Computed values

rhombohedral Sn$_3$GeSi$_6$ in #160 / DFT (PBEsol) / lowest q = 0 optical phonon frequency ν$_{opt}$ (minus sign if imaginary): 39.46 cm-1
orthorhombic Sn$_4$SSe$_2$Te in #65, at the lattice parameters of Pb$_4$SSe$_2$Te / SevenNet-0 (machine-learned potential) / lowest q = 0 optical phonon frequency ν$_{opt}$ (minus sign if imaginary): -92.31 cm-1